We ran vdW-DF2 on acetylacetone (enol) adsorbed on bare cubic TaN(100), distorted (undissociated, 0.65 molecules/nm²) (remark: the thin slab distorts; the surface is metastable, as it has a lower form; at best metastable, as a reacted form is lower in r2SCAN+rVV10) and found that its shortest bond from adsorbate O to surface Ta is 2.07 Å.
When atomic oxygen adsorbed on the clean (110) facet of Ta (surface coverage 0.81 /nm²) is calculated with vdW-DF2, the shortest bond from adsorbate O to surface Ta is 2.08 Å.
We ran rev-vdW-DF2 on CO2 adsorbate on TaSi2(10-12), Si-terminated (remark: the surface itself rearranges; some starts fell apart, so it may be short-lived) and found that its shortest bond from adsorbate O to surface Ta is 2.08 Å, its shortest bond from adsorbate C to surface Ta is 2.24 Å, its shortest bond from adsorbate C to surface Si is 2.38 Å, its shortest bond from adsorbate O to surface Si is 1.73 Å and its longest O-C bond length within the adsorbate is 1.36 Å.
When atomic O/TaC(100), clean surface (surface coverage 0.78 /nm²) is calculated with rev-vdW-DF2 (remark: a bond of the surface opens), the shortest bond from adsorbate O to surface Ta is 1.74 Å.